DFT results

We ran ωB97M-V/C-PCM//B3LYP-D4 on H$_3$PO$_4$-mediated Si–N bond cleavage in the SiF$_3$-N(SiH$_3$)$_2$ cluster model of SiN_x in water (etchant at 1 mol/L, no additional explicit waters, associative path) (remark: this method missed its lab check) and found that its Gibbs energy of the product complex relative to the separated reactants (25 °C) is 11.3 kJ/mol. When polar orthorhombic Hf$_{0.5}$Zr$_{0.5}$O$_2$ (space group Pca2_1) with 12.5% of the cations replaced by Al and 6.25% by Mo (no applied stress, random alloy modelled by one Hf$_{13}$Zr$_{13}$Al$_4$Mo$_2$O$_{64}$ SQS, single-domain, axis convention: 1 the longest axis, 3 parallel to P on the fluorite-referenced branch) is calculated with r2SCAN+rVV10 (remark: not checked against measurements), the piezoelectric constant e33 is -2.05 C/m², the piezoelectric constant e31 is -2.91 C/m², the piezoelectric constant e32 is -2.07 C/m², the piezoelectric constant e15 is -0.58 C/m² and the piezoelectric constant e24 is 0.62 C/m². We ran hybrid DFT (HSE06) on an O vacancy near the HfO$_2$/SiO$_2$/Si$_{0.75}$Ge$_{0.25}$(001) interface (Si$_{0.75}$Ge$_{0.25}$ strained to Si) (1.2 Å into the amorphous SiO2 from interface 1, the upper (001) face of Si0.75Ge0.25 against SiO2, total charge 0, reaction: Si-Si + H2O → Si-OH + H-Si) (remark: one path at one site in one model; may include a change elsewhere in the stack; not checked against measurements) and found that its energy of the initial state relative to the neutral site alone and H2O in the gas is -0.07 eV, its energy of the transition state relative to the neutral site alone and H2O in the gas is 0.50 eV and its energy of the final state relative to the neutral site alone and H2O in the gas is -2.13 eV. We ran RPBE on r2SCAN geometries on vacancy-mediated migration of Co in Mo$_3$Al [No. 223] (substitutional on the Mo site, paired with a Mo vacancy, chemical potentials limited by the elemental phases or spontaneous vacancy formation, competing compounds neglected) (remark: the same calculation in r2SCAN missed its lab check; an upper bound; diffusion in real samples may be far faster) and found that its activation energy of diffusion with equilibrium vacancies (Mo-rich) is 5.41 eV and its activation energy of diffusion with equilibrium vacancies (Al-rich) is 5.10 eV. We ran r2SCAN+rVV10 on an unsupported 6-cation-layer (100) slab cleaved from ferroelectric o-HfO$_2$ (Pca21) (polar axis ∥ c, uncapped, 1×2 cell, Hf-site Ca doping in the surface cation plane, 1 Ca and 1 O vacancy per 51 Å²) (remark: not checked against measurements; the doped film is only metastable; the k-mesh can miss a band edge) and found that its ionisation energy (face near the dopants) is 6.78 eV, its ionisation energy (far face) is 7.67 eV, its electron affinity (face near the dopants) is 2.57 eV, its electron affinity (far face) is 3.47 eV and its computed band gap (counting any surface states) is 4.20 eV. We ran ωB97M-V//ωB97X-D3(BJ) on the vapor-phase protolysis InCp + HI → InI + C5H6 and found that its Eckart tunneling factor at the highest transition state (100 °C) is 1.7, its Eckart tunneling factor at the highest transition state (200 °C) is 1.4, its Eckart tunneling factor at the highest transition state (300 °C) is 1.2 and its Eckart tunneling factor at the highest transition state (400 °C) is 1.2. When a substitutional Mn impurity at the Hf site in ordered Hf$_{0.5}$Zr$_{0.5}$O$_2$ [No. 7] (polar orthorhombic phase, Hf and Zr in alternate (001) planes, charge -2, spin 5/2, about C1 symmetry, nucleus: O with 1 Zr at 2.04 Å, 1 Hf at 2.06 Å and 1 Mn at 2.09 Å, 2.09 Å from the atom with the most spin) is calculated with hybrid DFT (HSE06), the principal ¹⁷O hyperfine value (smallest in size) is -5.35 MHz, the principal ¹⁷O hyperfine value (middle in size) is -5.63 MHz, the principal ¹⁷O hyperfine value (largest in size) is -8.14 MHz and the core-polarization part of the isotropic ¹⁷O hyperfine coupling is 0.54 MHz. When the S-substituted N dangling bond (three Ga back-bonds) near the SiO$_2$/polar GaN interface (at a depth of 1.1 Å in GaN, measured from interface 2 between its N face (000$\bar{1}$) and SiO$_2$) is calculated with TASK (remark: one site in one model; shallow levels aren't counted), the stable charge across the gap of GaN is 0.00 e. We ran r2SCAN+rVV10 on the band of the antisymmetric Ru-O stretch of O bonded to Ir and Ru (one mode per cell) at the reacting site after the step RuO4 → RuO3* + O* on clean Ir(111) (cell area 1.0 nm²) (remark: such values missed their lab check in r2SCAN+rVV10; the product may have lower forms) and found that its harmonic wavenumber is 667 cm-1. When S on O's site near the interface of amorphous HfO2 on monolayer WS2 (3.0 Å into the amorphous HfO2 from interface 1, at a site bonded to 3 Hf) is calculated with HSE06+D3(BJ) (remark: one site in one model; includes a wider rearrangement of the stack; not converged with the cell's size; this method missed its lab check), the effective correlation energy U (charge +3) is -1.73 eV, the effective correlation energy U (charge +2) is 1.98 eV and the effective correlation energy U (charge +1) is -2.33 eV. When a substitutional Re impurity at the Ga site in α-gallium nitride (charge +1, spin 1/2, about Cs symmetry, nucleus: N with 1 Re at 1.93 Å and 3 Ga at 1.98 to 2.00 Å, 1.93 Å from the atom with the most spin, mean of 2 alike) is calculated with DD-PBE0 on HSE06 geometries, the isotropic ¹⁴N hyperfine coupling a is -2.01 MHz, the axial ¹⁴N hyperfine coupling b (A∥ = a + 2b) is 2.56 MHz and the net spin on the atom (in its Voronoi cell) is 0.050 electrons. When the decomposition of surface-bound CH$_3$NH to surface-bound CH$_3$N and hydrogen adatom on Pt(111) is calculated with r2SCAN+rVV10//rev-vdW-DF2 (remark: the same calculation in rev-vdW-DF2 missed its lab check), the activation barrier from the adsorbed reactant is 1.06 eV. We ran r2SCAN+rVV10 on (Zn, Zr) co-doped layered hexagonal AlN with 8.33% Zn and 8.33% Zr on the cation sites, layers held flat (epitaxially strained to the (0001) plane of the wurtzite phase at -2% biaxial strain, single Al$_{40}$Zn$_4$Zr$_4$N$_{48}$ SQS) and found that its effective coordination number of N is 3.2 and its mean bond length of N is 1.806 Å. We ran transition-state theory on r2SCAN+rVV10 on the reaction In-O + H2S → In-SH + H-O of one molecule with one In-O bond in amorphous phase of InGaZnO$_4$ (one representative bond of length 2.12 Å between the attacked In (bound to 5 O) and the departing O (bound to 4 In, at 90°, 99° and 117° to the bond)) (remark: not checked against measurements; a learned potential made the glass; other bonds change too; may be several orders of magnitude too high; the search is unsure in glasses with a metal; includes the molecule's move from another atom, where it may react more easily; the attacked bond doesn't fully break; no tunnelling or back reaction) and found that its log10 of the rate constant in s⁻¹ (once the molecule is beside the bond, 25 °C) is 5.3. We ran r2SCAN with HSE06 band edges on the Au interstitial in YAG (YAG) (remark: a lower state may be missing; an unsure finite-size correction; such peaks were too low in GaN) and found that its emission peak if radiative (electron capture at charge +3) is 2.70 eV. When the reaction Si-OH + CH3OH → Si-OCH3 + H2O of one molecule with one Si-OH bond in OH-containing amorphous SiO$_2$ (OH/Si molar ratio 1/6, cell composition Si$_{36}$O$_{75}$H$_6$) (at one 1.61 Å bond picked as typical, with the attacked Si bonded to 4 O, and the leaving O to 1 H and 1 Si at an angle of 122° to the bond, at the transition state) is calculated with r2SCAN+rVV10 (remark: the glass is a bond-switching model; the highest of 2 saddles), the Bader charge of the attacked Si is 3.24 e, the Bader charge of the leaving O is -1.26 e, the Bader charge of the molecule's O is -1.38 e and the Bader charge of the transferred H is 0.63 e. We ran r2SCAN on HSE06 geometries on a complex of substitutional Se and substitutional Se in c-silicon (charge +1, spin 1/2, about D3d symmetry, nucleus: Si with 3 Si at 2.32 to 2.35 Å and 1 Se at 2.40 Å, with the most spin, mean of 6 alike) (remark: probably depends on the cell's size; sensitive to the k-mesh) and found that its net spin on the atom (in its Voronoi cell) is 0.056 electrons. When iridium monosilicide [No. 62] (structure type MnP, lattice parameters b < a < c, [010] tensile test under uniaxial stress conditions) is calculated with RPBE, the true tensile stress (at 1% tensile strain) is 0.57 GPa, the true tensile stress (at 2.5% tensile strain) is 1.13 GPa, the true tensile stress (at 5% tensile strain) is 2.11 GPa, the true tensile stress (at 7.5% tensile strain) is 3.64 GPa, the true tensile stress (at 10% tensile strain) is 5.65 GPa and the true tensile stress (at 12.5% tensile strain) is 7.80 GPa. We ran r2SCAN molecular dynamics on the recoil ejection of SiO from the surface of Si0.5Ge0.5(100)-(2×1), with one H on each dimer atom, then modified (added O: 3.3 per nm²) (kick along the outward normal to the group SiO as a whole with ligands that it shared with its neighbours, which has 3 Si-Ge and 1 O-Si bonds to the surface and whose Si lies 3.54 Å below the highest atom, 1.22 nm² cell at 0 K, one trajectory after a recoil of 14.81 eV) and found that its kinetic energy of the SiO along the normal (at 69.55 fs) is 4.05 eV, its kinetic energy of the SiO along the normal (at 80.13 fs) is 4.03 eV, its kinetic energy of the SiO along the normal (at 92.13 fs) is 4.24 eV, its kinetic energy of the SiO along the normal (at 104.11 fs) is 4.08 eV, its kinetic energy of the SiO along the normal (at 115.8 fs) is 3.93 eV and its kinetic energy of the SiO along the normal (at 127.72 fs) is 3.90 eV. When a free-standing La$_2$O$_3$ (0001) thin film of 6 cation layers (hexagonal, P-3m1) (clean 2×2 slab cell, 1 Sc replacing La per 53 Å² cell, dopants one cation layer below the surface, indices w.r.t. the 3.9 × 3.9 × 6.1 Å cell) is calculated with r2SCAN+rVV10 (remark: not checked against measurements; the k-mesh can miss a band edge), the ionisation energy (face near the dopants) is 5.35 eV, the ionisation energy (far face) is 5.21 eV, the electron affinity (face near the dopants) is 1.50 eV, the electron affinity (far face) is 1.36 eV and the computed band gap (counting any surface states) is 3.86 eV. We ran PBEsol on HSE06 geometries on a substitutional Cr impurity at the Ti site in rutile titanium dioxide (charge 0, spin 1, about C2 symmetry, nucleus: Ti with 6 O at 1.92 to 2.05 Å, 3.52 Å from the atom with the most spin, mean of 4 alike) and found that its net spin on the atom (in its Voronoi cell) is 0.017 electrons. When V_Ga near the interface of SiO$_2$ on polar Al$_{0.25}$Ga$_{0.75}$N surfaces (d = 1.2 Å from interface 2 into Al$_{0.25}$Ga$_{0.75}$N, (000$\bar{1}$) N-face of Al$_{0.25}$Ga$_{0.75}$N abutting SiO$_2$, NN: 4 N) is calculated with HISS (remark: one site in one model; the defect moves or rebonds away from this site; includes a wider rearrangement of the stack; not converged with the cell's size; the same calculation in HSE06 missed its lab check), the transition level above valence band of Al0.25Ga0.75N (+4/+3) is 0.57 eV, the transition level above valence band of Al0.25Ga0.75N (+3/+2) is 1.18 eV and the transition level above valence band of Al0.25Ga0.75N (+1/-2) is 2.34 eV. When a Ga atom (bonded to 4 O; 3.82 Å from the defect) at an O vacancy (charge +2; the missing O was bonded to 3 Ga; nearest metals Ga at 1.7 Å, Ga at 1.9 Å, Ga at 2.5 Å, Ga at 3.3 Å and Zn at 3.3 Å) in amorphous Ga-Zn-O with Ga:Zn = 2:1 is calculated with DFT (r2SCAN) (remark: such values missed their lab check; a learned potential made the glass; includes a lasting rearrangement of the glass), the quadrupole coupling C_Q of ⁷¹Ga is 20.0 MHz and the field-gradient asymmetry η is 0.47. When Cl adsorbed on clean diamond C(100)-2×1 with unbuckled dimers, 11.9 atoms/nm² (1.01 nm² surface cell) is calculated with HSE06//r2SCAN+rVV10 (remark: r2SCAN+rVV10 missed its lab check on level shifts; r2SCAN+rVV10's magnetism here may be an artefact), the highest occupied level of the slab's upper half (relative to vacuum) is -6.37 eV and the lowest unoccupied level of the slab's upper half (relative to vacuum) is -3.06 eV. We ran LAK on r2SCAN geometries on an O atom (bonded to 2 Ga and 1 Zn; 2.95 Å from the defect) at an O vacancy (charge +2; the missing O was bonded to 3 Ga; nearest metals Ga at 1.9 Å, Ga at 2.8 Å, Ga at 2.9 Å, Ga at 3.1 Å and Ga at 3.6 Å) in amorphous Ga-Zn oxide (Ga:Zn = 5:1) (remark: such values missed their lab check; a learned potential made the glass; includes a lasting rearrangement of the glass) and found that its quadrupole coupling C_Q of ¹⁷O is 4.06 MHz. When Mg_Ga near the interface of pseudomorphic Al$_{0.25}$Ga$_{0.75}$N on GaN(0001) (at a depth of 3.7 Å in GaN, measured from interface 1 between its Ga face (0001) and Al$_{0.25}$Ga$_{0.75}$N) is calculated with hybrid DFT (HSE06) (remark: one site in one model; this method missed its lab check), the transition level above valence band of GaN (0/-1) is 0.08 eV. When a substitutional N impurity at the Te site in ordered Mg$_{0.75}$Cd$_{0.25}$Te [No. 215] (ordered alloy, chemical potentials referenced to the elemental phases) is calculated with rev-vdW-DF2 with HSE06 band edges (remark: not checked against measurements), the formation energy with Fermi level in mid gap is 1.49 eV and the most stable charge with Fermi level in mid gap is -1 e. When I_ad on the Si-terminated TaSi$_2$(10$\bar{1}$2) slab already bearing 3.9 N(CH$_3$)$_2$ adsorbates per nm² (surface cell area 1.53 nm²) is calculated with RPBE//rev-vdW-DF2 (remark: the same calculation in rev-vdW-DF2 missed its lab check on clean surfaces; the surface itself rearranges), the change in adsorption energy from the clean surface (positive if weaker) is 0.43 eV. When an In atom (bonded to 5 O; 3.72 Å from the defect) at interstitial H (charge -1; as H on metal; nearest metals In at 1.7 Å, Zn at 1.8 Å, In at 2.1 Å, In at 3.3 Å and In at 3.4 Å) in amorphous In-Zn-O with In:Zn = 2:1 is calculated with DFT (r2SCAN) (remark: not checked against measurements; a learned potential made the glass; usually not the lowest form at this charge; without the cell's charged background, about 0.2 eV higher per unit of positive charge; with the core hole its sign may differ), the initial-state In 1s binding-energy shift (relative to its element's mean in the defect-free film) is 0.17 eV and the initial-state In 1s binding-energy shift (relative to the same atom without the defect) is -0.08 eV. We ran B3LYP-D4/C-PCM on third intermediate, H$_2$F$_3$⁻(aq) cleavage of Si-N in Si(NHSiH$_3$)F$_2$-NHSiH$_3$ (Si₃N₄ cluster) (3 further explicit waters, etchant at 1 mol/L, associative path; at this point: adduct) and found that its Si-N distance (bond to the leaving group) is 1.828 Å. When the gas-phase protolysis Rh(EtCp)(cod) + HCOOH → Rh(HCOO)(cod) + EtCpH (EtCpH: 1-ethylcyclopentadiene, cod: 1,5-cyclooctadiene) is calculated with PW6B95-D3(BJ)//ωB97X-D3(BJ) (remark: the same calculation in ωB97M-V missed its lab check on activation energies; part of the path wasn't followed, so the barrier may be higher), the activation enthalpy at 298 K (from separated reactants, singlet path) is 103.9 kJ/mol. When the reaction cyclo[CH(O)CHCHCHCH]* → (Cp)* + O* on Rh(111) precovered with 9.9 O per nm² (1.01 nm² cell) is calculated with RPBE//rev-vdW-DF2 (remark: not checked against measurements; the layer rearranges into a higher form than its reference, and a lower one may exist; the search may have missed a lower arrangement of the layer), the reaction energy (each species adsorbed separately) is -0.22 eV.